First-principles data

Task: estimate the RPBE result for the Mn_Si substitutional defect at the (114) symmetric [1-10]-tilt grain boundary in C11b MoSi2 (Γ = 1/0.81 atoms/nm²) (remark: not checked against measurements).
Answer: segregation energy at the most stable site, relative to a substitutional site in bulk MoSi2 (negative = favorable segregation) -1.88 eV

Q: What does r²SCAN give for S-on-Si substitution at the tetragonal-MoSi2(110)/3C-SiC(111) coincidence interface, Si-terminated on the SiC side (solute at an Si site, 0.7 Å from the interface plane, 0.71 nm² of interface per solute atom, matching 4:9 surface unit cells, rotated 0.1°, SiC at -2% and -2.3% strain) (remark: not checked against measurements; an idealized interface, with no sites tried inside the SiC; the solute relaxes over 1 Å off that site)?
A: The segregation energy relative to a substitutional site in bulk MoSi2 (negative = favorable segregation) is -1.34 eV.